formula & space group & case & measured & functional & remark & electron affinity χ [eV] \\
\hline
ZnTe & F-43m & (110) surface, 10.7 Å film & ZnTe (cubic, F-43m): electron affinity = 3.5 eV & PBEsol & - & 3.42 \\
Cd$_2$ZnSSe$_2$ & I-4m2 & (100) surface plane, thickness t = 10.5 Å & - & HSE06@PBE & - & 4.04 \\
zinc-blende CdS & F-43m & (110) surface plane, thickness t = 8.3 Å & CdS (P63mc): electron affinity = 4.5 eV (n-type) & PBE0@PBE & - & 3.69 \\
BaHCl & - & (100) film, about 9 Å thick & - & LAK & - & 0.95 \\
ordered Ga$_{0.5}$Al$_{0.5}$As & P3m1 & (11-20) surface plane, thickness t = 8.0 Å & - & PBE & - & 3.79 \\
ordered Ga$_{0.5}$Al$_{0.5}$P$_{0.5}$Sb$_{0.5}$ & R3m & (11-20) surface plane, thickness t = 8.3 Å & - & PBE & - & 4.05 \\
zinc-blende GaN & F-43m & (110) surface, 8.0 Å film & GaN (P63mc): electron affinity = 4.06 eV (approximate) & PBEsol & - & 4.37 \\
In$_4$NP$_2$As & R3m & (11-20) surface plane, thickness t = 8.1 Å & - & RPBE & - & 4.10 \\
tetragonal PbO & - & isolated sheet, layer count 3 & - & LDA & - & 2.77 \\
beta-Sn$_3$N$_4$ & - & (0001) surface plane, thickness t = 3.4 Å & - & PBEsol & - & 4.88 \\
CaCd$_2$C$_3$N$_6$ & C2/m & (010) surface plane, thickness t = 16.0 Å & - & LDA & - & 3.05 \\
antifluorite Li$_2$S & - & (111) surface plane, thickness t = 13.2 Å & - & HSE03 & - & 1.03 \\
ordered In$_{0.5}$Al$_{0.5}$P$_{0.5}$Sb$_{0.5}$ & R3m & (11-20) surface plane, thickness t = 4.3 Å & - & r2SCAN & - & 3.59 \\
ordered Zr$_{0.5}$Ti$_{0.5}$O$_2$ & - & (100) thin film, thickness ~8 Å, S replacing the outermost O atoms & - & PBEsol & - & 4.59 \\
2H-SiC & - & (11-20) surface plane, H-terminated 6.2 Å slab & - & PBEsol & - & 2.03 \\
ordered W$_{0.5}$Mo$_{0.5}$O$_3$ & Pm & isolated sheet, thickness 1 layer & - & HSE06@PBE & doubtful & 7.06 \\
AgO$_4$I & I-42m & (110) surface plane, thickness t = 3.7 Å & - & PBEsol & - & 5.95 \\
SnGe & P63mc & (10-10) surface, 11.1 Å film, hydrogen-capped & - & rev-vdW-DF2 & - & 4.44 \\
zirconium tin sulfide ZrSnS$_4$ & P2/m & isolated sheet, layer count 2 & - & HSE06 & - & 6.14 \\
ordered Cd$_{0.6}$Hg$_{0.4}$Te & I-4m2 & (100) surface plane, thickness t = 6.9 Å & - & PBEsol & - & 4.02 \\
diamond (C) & - & (110) surface plane, H-terminated 12.6 Å slab & - & rSCAN & - & 0.68 \\
Al2PAs & R3m & (11-20) surface, 3.9 Å film & - & r2SCAN & - & 3.69 \\
brucite MgH$_2$O$_2$ & P-3m1 & isolated sheet, thickness 1 layer & - & r2SCAN+D3(BJ) & - & 0.71 \\
potassium cadmium antimonide KCdSb & P4/nmm & (100) surface plane, thickness t = 4.8 Å & - & RPBE & - & 1.91 \\
GeSi$_5$ & P3m1 & (11-20) surface plane, H-terminated 7.8 Å slab & - & PBE & - & 3.44 \\
CSi3 & P3m1 & (11-20) surface, 6.7 Å film & - & PBEsol & - & 4.60 \\
Zn$_6$As$_3$BrCl$_2$ & P31m & (10-10) surface plane, thickness t = 12.3 Å & - & PBEsol & - & 4.24 \\
GeSb$_2$S$_2$Te$_2$ & - & neutral tellurium-on-sulfur antisite defect (TeS) (3-fold site) in a sheet, 28 atoms per supercell & - & PBE+D3(BJ) & doubtful & 4.93 \\
PbSeO3 & P21/m & (001) surface, 12.8 Å film & - & LDA & - & 2.97 \\
GeBi2Te4 & R-3m & sheet, 1 layer & - & HSE06 & - & 4.12 \\
anticotunnite Na$_2$S & - & (010) surface plane, thickness t = 4.3 Å & - & HSE06 & - & 1.42 \\
Si$_2$N$_2$O & - & (110) thin film, thickness ~9 Å, Sb replacing the outermost N atoms & - & LDA & - & 4.43 \\